DFT results

- Zn₂Ir (I4/mmm): r²SCAN shear modulus μ 69 GPa, Young's modulus (Y) 183 GPa
- K₂Se₃ (Aea2): r2SCAN+rVV10 shear modulus μ 12 GPa, Young's modulus (Y) 30 GPa
- Al₃LaO₆ (C2/m): r²SCAN shear modulus μ 85 GPa, Young's modulus (Y) 215 GPa
- ScMg₂AgS₄ (I4/mmm): r2SCAN+rVV10 shear modulus μ 44 GPa, Young's modulus (Y) 112 GPa
- θ-TaN (P-6m2): r²SCAN shear modulus μ 258 GPa, Young's modulus (Y) 625 GPa [observed: TaN (hexagonal): Young's modulus = 590 GPa]
- π-TbBO₃ (C2/c): r²SCAN shear modulus μ 104 GPa, Young's modulus (Y) 261 GPa
- Nb₃Ti₃Fe₂Ba₇NaO₂₄ (R3m): r2SCAN+U shear modulus μ 85 GPa, Young's modulus (Y) 212 GPa
- BaSn3S4 (Pm): r2SCAN+rVV10 shear modulus μ 23 GPa, Young's modulus (Y) 57 GPa
- CsOF₈P (P2₁/m): r2SCAN+rVV10 shear modulus μ 3 GPa, Young's modulus (Y) 9 GPa
- Ca3AuN (Pm-3m): PBEsol shear modulus μ 34 GPa, Young's modulus (Y) 86 GPa
- In₂RhRu (Fm3̄m): r2SCAN+rVV10 shear modulus μ 90.4 GPa, Young's modulus (Y) 233 GPa
- SnZn₂CsP₃ (P4₂/mmc): r²SCAN shear modulus μ 27 GPa, Young's modulus (Y) 69 GPa
- Co₃ZrGe₂ (C2/m): r²SCAN shear modulus μ 74 GPa, Young's modulus (Y) 191 GPa
- Pt₅Te₆ (P3̄1c): r2SCAN+D4 shear modulus μ 14 GPa, Young's modulus (Y) 40 GPa
- ordered La₂Gd₂Cu₂Zr₀.₅Ti₀.₅O₁₀ (P1̄): r2SCAN+U shear modulus μ 66 GPa, Young's modulus (Y) 171 GPa
- Bi₂O₂Te (I4/mmm): r2SCAN+rVV10 shear modulus μ 39 GPa, Young's modulus (Y) 102 GPa